First-principles data

Crystal	Symmetry	Case	Theory	Remark	Magnetic moment [μB per atom]	measured
BiPu<sub>4</sub>N<sub>3</sub>	Pm-3m, no. 221	-	DFT-HSE06	-	2.50	-
UGeSe	I4/mmm, no. 139	+1.5% axial strain in the [001] direction	DFT-r2SCAN	-	0.70	-
PtCo<sub>5</sub>Mn<sub>2</sub>	P4mm, no. 99	+1% equibiaxial strain in (110)	DFT-r2SCAN	-	2.08	-
NiPt<sub>3</sub>Co<sub>2</sub>Fe<sub>6</sub>	Amm2, no. 38	under biaxial strain of +2.25% in the (100) plane, other dimensions fixed	DFT-PBEsol	-	1.78	-
Al<sub>2</sub>FeLaO<sub>6</sub>	P4/mmm, no. 123	-	DFT-HSE06	not the ground state	0.50	-
CoIrNi2Cu2	C2/m	on the lattice of CoIrPt2Cu2	DFT-PBEsol	-	0.54	-
ZnRhCa<sub>2</sub>O<sub>6</sub>	C2/m, no. 12	at a pressure of 10 GPa	DFT (LDA)	-	0.15	-
Co3MnY2	R-3m	-	DFT-PBEsol	-	0.48	-
MnIr2Al3	P4/mmm	-3.6% biaxial strain in the (110) plane	DFT-PBEsol	-	0.24	-
NbVSr<sub>2</sub>O<sub>6</sub>	C2/m, no. 12	spin-polarized, FM	rev-vdW-DF2	-	0.08	-
Y2PdMn3Ga4	P-4m2	-	AM05	-	0.99	-
CoPd	Pm-3m	-	DFT-PBEsol	-	1.12	CoPd (phase not stated): saturation moment per atom = 1.16 μB
Fe<sub>11</sub>TiHf<sub>8</sub>	I4/m, no. 87	-	DFT-PBE	-	0.26	-
Mn<sub>5</sub>MgTe<sub>6</sub>	P3m1, no. 156	-	DFT-r2SCAN	-	2.08	-
FeLa<sub>3</sub>O<sub>6</sub>	Cmc2<sub>1</sub>, no. 36	↑↓↑↓ spin stacking of (001) planes	optB88-vdW	-	0.00	-
Au<sub>2</sub>Pd<sub>6</sub>Cr	C2/m, no. 12	-	HSE12s	not the ground state	0.38	-